{"compound": "Au₂SrZn₂", "space_group": "P4/nmm", "system": "(100) slab, film 9.0 angstroms in thickness", "method": "LDA", "remark": "doubtful: the k-mesh, or the interpolation on it, may be too coarse", "N(E) within ~0.2 eV of E_F [states/eV per atom]": 0.424}
{"compound": "CoFe₂Pt₃", "space_group": "Cmmm", "system": "(010) slab, film 11.4 angstroms in thickness", "method": "EAM (force field)", "γ_surf [J/m^2]": 2.63}
{"compound": "Cd3S2Te", "space_group": "Fdd2", "system": "(010) surface, 12.8 Å film", "method": "LDA", "EA [eV]": 4.60}
{"compound": "Ag₄PdSn", "space_group": "C2/m", "system": "(010) slab, film 6.4 angstroms in thickness", "method": "r2SCAN+SOC", "remark": "doubtful: it includes the strain energy of another functional's geometry", "γ_surf [J/m^2]": 0.94}
{"compound": "Al₄As₄InSb", "space_group": "R3m", "system": "(112̄0) slab, film 8.3 angstroms in thickness", "method": "HISS", "valence band maximum below the vacuum level [eV]": 5.79}
{"compound": "O₇P₂V", "space_group": "P2₁", "method": "PBEsol", "N(E) within ~0.4 eV of E_F [states/eV per atom]": 0.340, "spin polarization near the Fermi level [%]": 99.24, "highest spin magnetic moment among all atomic sites [μB]": 0.860}
{"compound": "La₂SSe₂", "space_group": "Cmcm", "method": "PBEsol", "a [angstrom]": 4.169, "b-axis length [angstrom]": 13.71, "c lattice constant [angstrom]": 9.670, "theoretical density [g/cm3]": 5.621, "avg. NN distance r_NN [angstrom]": 2.868, "avg. distance from S to its 4 NNs [angstrom]": 2.798}
{"compound": "BrF₆Rb", "space_group": "R3̄m", "system": "(112̄0) slab, film 11.7 angstroms in thickness", "method": "SCAN", "EA [eV]": 4.16}
{"compound": "B2 AlPt", "method": "PET-OMat-S (machine-learned potential)", "volume [Å³/atom]": 14.8}
{"compound": "Hf₂O₈TiW", "space_group": "Imm2", "system": "(100) slab, film 10.0 angstroms in thickness", "method": "MS1", "work function Φ [eV]": 4.37}
{"compound": "MgTi3Co4", "space_group": "R-3m", "system": "Pd substituting for Co (next to 6 Co, 1 Mg and 7 Ti), 1 in 16", "method": "r2SCAN", "N(E) within ~0.4 eV of E_F [states/eV per atom]": 0.397, "spin polarization near the Fermi level [%]": 65.51, "net spin magnetic moment per cell [μB]": 9.071, "highest spin magnetic moment among all atomic sites [μB]": 1.280}
{"compound": "Ba3Ga2Si2", "space_group": "C2/m", "method": "PBEsol", "remark": "doubtful: it relaxed to a cell whose proportions differ from the given one's by over 8%", "N(E) within ~0.4 eV of E_F [states/eV per atom]": 0.509}